* LuIr2 in Fd-3m, r2SCAN structure: LAK resistivity–mean free path product, constant-λ approximation 21.5 ×10⁻¹⁶ Ω m²
* tetragonal NiZn: DFT-PBEsol (remark: not checked against measurements) product of bulk resistivity and electron mean free path for current along a, with constant mean free path 13.0 ×10⁻¹⁶ Ω m², product of bulk resistivity and electron mean free path for current along c, with constant mean free path 6.27 ×10⁻¹⁶ Ω m², direction-averaged ρ₀λ product (constant mean free path approximation) 9.59 ×10⁻¹⁶ Ω m²
* Lu4PdGa12 in Im-3m, r2SCAN structure: DFT-r2SCAN resistivity–mean free path product, constant-λ approximation 28.7 ×10⁻¹⁶ Ω m²
* IrCuAl2 in #67, structure optimized with r2SCAN, axes chosen so that b > c > a: r2SCAN + spin-orbit coupling product of bulk resistivity and electron mean free path for current along a, with constant mean free path 56.3 ×10⁻¹⁶ Ω m², ρλ along the b axis at constant λ 67.3 ×10⁻¹⁶ Ω m², product of bulk resistivity and electron mean free path for current along c, with constant mean free path 129 ×10⁻¹⁶ Ω m², product of bulk resistivity and electron mean free path ρ0λ (constant λ, conductivity averaged over directions) 74.3 ×10⁻¹⁶ Ω m²
* NbRh in Pmma, r2SCAN structure, axes b < c < a: DFT-PBEsol product of bulk resistivity and electron mean free path for current along a, with constant mean free path 11.3 ×10⁻¹⁶ Ω m², ρλ along the b axis at constant λ 6.55 ×10⁻¹⁶ Ω m², product of bulk resistivity and electron mean free path for current along c, with constant mean free path 7.46 ×10⁻¹⁶ Ω m², product of bulk resistivity and electron mean free path ρ0λ (constant λ, conductivity averaged over directions) 8.00 ×10⁻¹⁶ Ω m²
* L12 LaSn3 in #221, crystal structure from r2SCAN: DFT-r2SCAN resistivity–mean free path product, constant-λ approximation 9.54 ×10⁻¹⁶ Ω m²
* NbPd2 in #71, r2SCAN-optimized geometry with lattice parameters a < b < c: r2SCAN + spin-orbit coupling product of bulk resistivity and electron mean free path for current along a, with constant mean free path 6.10 ×10⁻¹⁶ Ω m², ρλ along the b axis at constant λ 8.02 ×10⁻¹⁶ Ω m², product of bulk resistivity and electron mean free path for current along c, with constant mean free path 15.7 ×10⁻¹⁶ Ω m², product of bulk resistivity and electron mean free path ρ0λ (constant λ, conductivity averaged over directions) 8.51 ×10⁻¹⁶ Ω m²
* InNbS2 in #187, crystal structure from r2SCAN: DFT-r2SCAN product of bulk resistivity and electron mean free path for current along a, with constant mean free path 22.5 ×10⁻¹⁶ Ω m², product of bulk resistivity and electron mean free path for current along c, with constant mean free path 37.6 ×10⁻¹⁶ Ω m², product of bulk resistivity and electron mean free path ρ0λ (constant λ, conductivity averaged over directions) 26.0 ×10⁻¹⁶ Ω m²
* LiZnGe in #187, crystal structure from r2SCAN: DFT-r2SCAN product of bulk resistivity and electron mean free path for current along a, with constant mean free path 20.1 ×10⁻¹⁶ Ω m², product of bulk resistivity and electron mean free path for current along c, with constant mean free path 51.9 ×10⁻¹⁶ Ω m², product of bulk resistivity and electron mean free path ρ0λ (constant λ, conductivity averaged over directions) 25.3 ×10⁻¹⁶ Ω m²
* Pd2Be in #139: DFT-HSE06 (remark: not checked against measurements) product of bulk resistivity and electron mean free path for current along a, with constant mean free path 8.97 ×10⁻¹⁶ Ω m², product of bulk resistivity and electron mean free path for current along c, with constant mean free path 9.79 ×10⁻¹⁶ Ω m², direction-averaged ρ₀λ product (constant mean free path approximation) 9.23 ×10⁻¹⁶ Ω m²
* SrNiGe in #62, structure optimized with r2SCAN, axes chosen so that c > a > b: DFT-PBEsol product of bulk resistivity and electron mean free path for current along a, with constant mean free path 45.2 ×10⁻¹⁶ Ω m², ρλ along the b axis at constant λ 17.7 ×10⁻¹⁶ Ω m², product of bulk resistivity and electron mean free path for current along c, with constant mean free path 21.7 ×10⁻¹⁶ Ω m², product of bulk resistivity and electron mean free path ρ0λ (constant λ, conductivity averaged over directions) 24.0 ×10⁻¹⁶ Ω m²
* LuB2C in #55, r2SCAN-optimized geometry with lattice parameters c < a < b: r2SCAN + spin-orbit coupling product of bulk resistivity and electron mean free path for current along a, with constant mean free path 19.7 ×10⁻¹⁶ Ω m², ρλ along the b axis at constant λ 28.8 ×10⁻¹⁶ Ω m², product of bulk resistivity and electron mean free path for current along c, with constant mean free path 12.9 ×10⁻¹⁶ Ω m², product of bulk resistivity and electron mean free path ρ0λ (constant λ, conductivity averaged over directions) 18.4 ×10⁻¹⁶ Ω m²
* ε-Cu3Sn in #59, axes labelled so that a is shorter than b: DFT-r2SCAN (remark: not checked against measurements) product of bulk resistivity and electron mean free path for current along a, with constant mean free path 9.47 ×10⁻¹⁶ Ω m², ρλ along the b axis at constant λ 9.42 ×10⁻¹⁶ Ω m², product of bulk resistivity and electron mean free path for current along c, with constant mean free path 10.2 ×10⁻¹⁶ Ω m², direction-averaged ρ₀λ product (constant mean free path approximation) 9.70 ×10⁻¹⁶ Ω m²
* tetragonal WSi2, crystal structure from r2SCAN: DFT-r2SCAN product of bulk resistivity and electron mean free path for current along a, with constant mean free path 55.2 ×10⁻¹⁶ Ω m², product of bulk resistivity and electron mean free path for current along c, with constant mean free path 45.2 ×10⁻¹⁶ Ω m², product of bulk resistivity and electron mean free path ρ0λ (constant λ, conductivity averaged over directions) 51.4 ×10⁻¹⁶ Ω m²
* Heusler Cu2ZrAl, crystal structure from r2SCAN: r2SCAN + spin-orbit coupling resistivity–mean free path product, constant-λ approximation 12.3 ×10⁻¹⁶ Ω m²
* D019 ZrNi3 in #194, crystal structure from r2SCAN: DFT-HSE06 product of bulk resistivity and electron mean free path for current along a, with constant mean free path 44.1 ×10⁻¹⁶ Ω m², product of bulk resistivity and electron mean free path for current along c, with constant mean free path 13.6 ×10⁻¹⁶ Ω m², product of bulk resistivity and electron mean free path ρ0λ (constant λ, conductivity averaged over directions) 25.2 ×10⁻¹⁶ Ω m²
* Ca2Hg in #62, structure optimized with r2SCAN, axes chosen so that c > a > b: DFT-PBEsol product of bulk resistivity and electron mean free path for current along a, with constant mean free path 29.9 ×10⁻¹⁶ Ω m², ρλ along the b axis at constant λ 14.4 ×10⁻¹⁶ Ω m², product of bulk resistivity and electron mean free path for current along c, with constant mean free path 31.7 ×10⁻¹⁶ Ω m², product of bulk resistivity and electron mean free path ρ0λ (constant λ, conductivity averaged over directions) 22.3 ×10⁻¹⁶ Ω m²
* V2AlC MAX phase: LAK (remark: not checked against measurements) product of bulk resistivity and electron mean free path for current along a, with constant mean free path 8.78 ×10⁻¹⁶ Ω m², product of bulk resistivity and electron mean free path for current along c, with constant mean free path 31.4 ×10⁻¹⁶ Ω m², direction-averaged ρ₀λ product (constant mean free path approximation) 11.6 ×10⁻¹⁶ Ω m²
* Sr5Sn3 in #140, crystal structure from r2SCAN: DFT-r2SCAN (remark: the structure isn't fully relaxed; its Fermi surface is small, so slight doping could change this greatly) product of bulk resistivity and electron mean free path for current along a, with constant mean free path 306 ×10⁻¹⁶ Ω m², product of bulk resistivity and electron mean free path for current along c, with constant mean free path 541 ×10⁻¹⁶ Ω m², product of bulk resistivity and electron mean free path ρ0λ (constant λ, conductivity averaged over directions) 358 ×10⁻¹⁶ Ω m²
* Lu5In3 in #193, crystal structure from r2SCAN: DFT-r2SCAN (remark: a lower, magnetic state may exist) product of bulk resistivity and electron mean free path for current along a, with constant mean free path 27.4 ×10⁻¹⁶ Ω m², product of bulk resistivity and electron mean free path for current along c, with constant mean free path 22.1 ×10⁻¹⁶ Ω m², product of bulk resistivity and electron mean free path ρ0λ (constant λ, conductivity averaged over directions) 25.3 ×10⁻¹⁶ Ω m²
* CaF2-type CoSi2, crystal structure from r2SCAN: DFT-r2SCAN resistivity–mean free path product, constant-λ approximation 9.33 ×10⁻¹⁶ Ω m²
* alpha-Hf, crystal structure from r2SCAN: r2SCAN + spin-orbit coupling product of bulk resistivity and electron mean free path for current along a, with constant mean free path 15.3 ×10⁻¹⁶ Ω m², product of bulk resistivity and electron mean free path for current along c, with constant mean free path 12.6 ×10⁻¹⁶ Ω m², product of bulk resistivity and electron mean free path ρ0λ (constant λ, conductivity averaged over directions) 14.3 ×10⁻¹⁶ Ω m²
* antiperovskite Sc3AlC, crystal structure from r2SCAN: DFT-PBEsol (remark: its Fermi surface is small, so slight doping could change this greatly) resistivity–mean free path product, constant-λ approximation 185 ×10⁻¹⁶ Ω m²
* LaRh3 in #194, crystal structure from r2SCAN: LAK product of bulk resistivity and electron mean free path for current along a, with constant mean free path 12.4 ×10⁻¹⁶ Ω m², product of bulk resistivity and electron mean free path for current along c, with constant mean free path 14.8 ×10⁻¹⁶ Ω m², product of bulk resistivity and electron mean free path ρ0λ (constant λ, conductivity averaged over directions) 13.1 ×10⁻¹⁶ Ω m²